compound & system & functional & remark & segregation energy at the preferred site with respect to the substitutional position in bulk Ru (negative = exothermic) [eV] \\
\hline
silicon at the (10-13)[1-210] symmetric tilt grain boundary in hcp ruthenium & area per solute atom of 0.67 nm² & PBEsol & the same calculation in r2SCAN missed its lab check & -0.72 \\